Calculated properties

[HSE06] Ti2SiGeO8 (space group No. 119), on the lattice of Zr2SiGeO8: onset of strong absorption (10 per μm) = 4.058 eV, reflectance at 589 nm = 14.55 %, refractive index at 589 nm = 2.233, extinction coefficient at 589 nm = 0.000, refractive index at 193 nm = 2.101, extinction coefficient at 193 nm = 1.495